{"compound": "Si dangling bond (backed by two O and one Ge) with added H near the interface of SiO2 on Ge(001)", "system": "depth in a-SiO2 = 1.1 Å, relative to interface 2", "method": "HSE06", "remark": "one site in one model; a lower structure may be missing; this method missed its lab check", "binding energy (positive if bound) relative to interstitial H 7.0 Å into the Ge (Fermi level at the VBM of Ge) [eV]": 1.52, "binding energy (positive if bound) relative to interstitial H 7.0 Å into the Ge (Fermi level at mid-gap of Ge) [eV]": 2.18, "binding energy (positive if bound) relative to interstitial H 7.0 Å into the Ge (Fermi level at the CBM of Ge) [eV]": 2.22}